Q: What does TASK on r2SCAN+rVV10 geometries give for a shorted capacitor of polar (Pca21) Hf0.5Zr0.5O2 (111) between Rh(111) electrodes (6 cation planes thick, ordered alloy, fcc Rh strained to fit the film, abrupt single-domain model, polarization counted from cubic fluorite, with 1/2 F added for each outermost cation at its top interface, at the top electrode) (remark: the same calculation in r2SCAN+rVV10 missed its lab check; rough, as the potential in the film isn't linear; includes any change in the interface's bonding)?
A: The change in electron barrier height on polarisation reversal (pointing away from the electrode minus towards it) is -0.48 eV.

Q: What does PBEsol on r2SCAN+rVV10 geometries give for a zero-bias MIM junction of FE Hf₀.₅Zr₀.₅O₂(111) (Pca2_1) with Ru(0001) on both sides (6 cation planes thick, ordered alloy, hcp Ru strained to fit the film, abrupt single-domain model, polarization counted from cubic fluorite, with Hf in place of all the outermost cations at its top interface, at the top electrode) (remark: the same calculation in r2SCAN+rVV10 missed its lab check; includes any change in the interface's bonding)?
A: The change in electron barrier height on polarisation reversal (pointing away from the electrode minus towards it) is -0.15 eV.

Q: What does PBEsol with a finer k-mesh on r2SCAN+rVV10 geometries give for a capacitor at V = 0 (film: wurtzite Al₀.₈₆Sc₀.₁₄N (0001), both electrodes: TaN (111) with Ta termination) (ferroelectric: 8 cation layers, single domain, ordering: zigzag minority-cation chains, electrodes: rock-salt TaN strained to the ferroelectric, interfaces: abrupt) (remark: the same calculation in r2SCAN+rVV10 missed its lab check; an electrode reconstructed; includes any change in the interface's bonding)?
A: The change in electron barrier height on polarisation reversal (pointing away from the electrode minus towards it) is -0.17 eV.

Q: What does r2SCAN+rVV10 give for a wurtzite Al₀.₆₇Sc₀.₃₃N(0001) film sandwiched between two Mo(110) electrodes under short-circuit boundary conditions (8 cation planes thick, ordered alloy with zigzag chains of the rarer cation, bcc Mo strained to fit the film, abrupt single-domain model, with 1 N removed and 1 O added for each outermost cation at its top interface, at the top electrode) (remark: this method missed its lab check; includes any change in the interface's bonding)?
A: The change in electron barrier height on polarisation reversal (pointing away from the electrode minus towards it) is 0.09 eV and the effective screening length of the metal–ferroelectric interface is 0.004 angstrom.

Task: estimate the PBEsol with a finer k-mesh on r2SCAN+rVV10 geometries result for a zero-bias MIM junction of FE HfO₂(111) (Pca2_1) with Ru(0001) on both sides (6 cation planes thick, hcp Ru strained to fit the film, abrupt single-domain model, polarization counted from cubic fluorite, with 1/2 N added for each outermost cation at its top interface, at the top electrode) (remark: the same calculation in r2SCAN+rVV10 missed its lab check; includes any change in the interface's bonding).
Answer: change in electron barrier height on polarisation reversal (pointing away from the electrode minus towards it) -0.05 eV

Q: What does r2SCAN+rVV10 give for a capacitor at V = 0 (film: wurtzite Al₀.₆₇Sc₀.₃₃N (0001), both electrodes: TiN (111) with Ti termination) (8 cation planes thick, ordered alloy with zigzag chains of the rarer cation, rock-salt TiN strained to fit the film, single domain, with 1/3 F added for each outermost cation at its top interface, at the bottom electrode) (remark: this method missed its lab check; the electrode is strained by up to 5.6%; an interface reacted; a band edge is near the Fermi level in r2SCAN+rVV10, so carriers may spill into the film; includes any change in the interface's bonding)?
A: The change in electron barrier height on polarisation reversal (pointing away from the electrode minus towards it) is -1.21 eV and the effective screening length of the metal–ferroelectric interface is -0.047 angstrom.

Task: estimate the r2SCAN+rVV10 result for wurtzite Al₀.₇₅Y₀.₂₅N(0001) sandwiched between short-circuited Zr-terminated ZrB₂(0001) electrodes (film thickness: 8 cation planes, alloy order: zigzag minority-cation chains, electrodes: AlB₂-type ZrB₂ strained to the film, interfaces: abrupt, single domain) (remark: this method missed its lab check; the electrode is strained by up to 5.6%; carriers spilled into the film in r2SCAN+rVV10, so barriers and fields reflect a pinned band edge, not the interface; includes any change in the interface's bonding).
Answer: change in electron barrier height on polarisation reversal (pointing away from the electrode minus towards it) -2.27 eV and effective screening length of the metal–ferroelectric interface -0.078 angstrom

Q: What does PBEsol with a finer k-mesh on r2SCAN+rVV10 geometries give for a shorted metal/AlN/metal structure ((0001)-oriented wurtzite film, Ru(0001) electrodes) (8 cation planes thick, hcp Ru strained to fit the film, abrupt single-domain model, with 1 N added for each outermost cation at its top interface, at the bottom electrode) (remark: the same calculation in r2SCAN+rVV10 missed its lab check; includes any change in the interface's bonding)?
A: The change in electron barrier height on polarisation reversal (pointing away from the electrode minus towards it) is -0.05 eV.

Task: estimate the TASK on r2SCAN+rVV10 geometries result for a zero-bias junction of FE ZrO₂(001) (Pca2_1) with Ta-terminated TaC(111) on both sides (NaCl-type TaC strained onto a film of 8 cation planes, sharp-interface monodomain model, polarization relative to the cubic CaF₂-type structure) (remark: the same calculation in r2SCAN+rVV10 missed its lab check; includes any change in the interface's bonding).
Answer: change in electron barrier height on polarisation reversal (pointing away from the electrode minus towards it) -0.83 eV

Task: estimate the PBEsol on r2SCAN+rVV10 geometries result for a wurtzite AlN(0001) film sandwiched between two Al(111) electrodes under short-circuit boundary conditions (12-cation-layer film, fcc Al electrodes strained to the film's lattice, monodomain, sharp interfaces) (remark: the same calculation in r2SCAN+rVV10 missed its lab check; an electrode reconstructed; includes any change in the interface's bonding).
Answer: change in electron barrier height on polarisation reversal (pointing away from the electrode minus towards it) -0.10 eV

Q: What does r2SCAN+rVV10 give for a short-circuited Fe(001)/PbTiO₃(001)/Fe(001) capacitor with a tetragonal P4mm film (abrupt interfaces, bcc Fe metal strained to match a single-domain, PbO-terminated film of 17 cation planes) (remark: this method missed its lab check; carriers spilled into the film in r2SCAN+rVV10, so barriers and fields reflect a pinned band edge, not the interface; electrons in the film probably pin an interface's barrier; includes any change in the interface's bonding)?
A: The change in electron barrier height on polarisation reversal (pointing away from the electrode minus towards it) is 0.63 eV.

Task: estimate the PBEsol on r2SCAN+rVV10 geometries result for a shorted capacitor of polar (Pca21) Hf0.5Zr0.5O2 (001) between TiC(110) electrodes (8 cation planes thick, ordered alloy, rock-salt TiC strained to fit the film, single domain, polarization counted from cubic fluorite) (remark: the same calculation in r2SCAN+rVV10 missed its lab check; an electrode reconstructed; an interface reacted; includes any change in the interface's bonding).
Answer: change in electron barrier height on polarisation reversal (pointing away from the electrode minus towards it) 0.51 eV

Q: What does r2SCAN+rVV10 give for a shorted capacitor of wurtzite Al0.67Sc0.33N (0001) on Pt(111) and under Ti(0001) (8 cation planes thick, ordered alloy with zigzag chains of the rarer cation, fcc Pt and hcp Ti strained to fit the film, single domain, at the top electrode) (remark: this method missed its lab check; an electrode reconstructed; an interface reacted; includes any change in the interface's bonding)?
A: The change in electron barrier height on polarisation reversal (pointing away from the electrode minus towards it) is 0.21 eV and the effective screening length of the metal–ferroelectric interface is 0.009 angstrom.

Q: What does r2SCAN+rVV10 give for a zero-bias junction of FE ZrO₂(001) (Pca2_1) with Ti-terminated TiN(111) on both sides (8 cation planes thick, rock-salt TiN strained to fit the film, abrupt single-domain model, polarization counted from cubic fluorite, with 1/2 N added for each outermost cation at its top interface, at the top electrode) (remark: this method missed its lab check; a band edge is near the Fermi level in r2SCAN+rVV10, so carriers may spill into the film; electrons in the film probably pin an interface's barrier; includes any change in the interface's bonding)?
A: The change in electron barrier height on polarisation reversal (pointing away from the electrode minus towards it) is 0.41 eV.

Q: What does r2SCAN+rVV10 give for a zero-bias MIM junction of FE Hf₀.₅Zr₀.₅O₂(001) (Pca2_1) with W(110) on both sides (8 cation planes thick, ordered alloy, bcc W strained to fit the film, abrupt single-domain model, polarization counted from cubic fluorite, with Ru in place of the metal of the electrode's first plane at its top interface, at the top electrode) (remark: this method missed its lab check; an electrode reconstructed; includes any change in the interface's bonding)?
A: The change in electron barrier height on polarisation reversal (pointing away from the electrode minus towards it) is -0.52 eV and the effective screening length of the metal–ferroelectric interface is -0.038 angstrom.

Q: What does r2SCAN+rVV10 give for a short-circuited Pt(001)/PbTiO₃(001)/Pt(001) capacitor with a tetragonal P4mm film (17 cation planes thick, ending in PbO, fcc Pt strained to fit the film, abrupt single-domain model, with Ba in place of all the outermost cations at its top interface, at the top electrode) (remark: this method missed its lab check; carriers spilled into the film in r2SCAN+rVV10, so barriers and fields reflect a pinned band edge, not the interface; includes any change in the interface's bonding)?
A: The change in electron barrier height on polarisation reversal (pointing away from the electrode minus towards it) is 1.63 eV and the effective screening length of the metal–ferroelectric interface is 0.094 angstrom.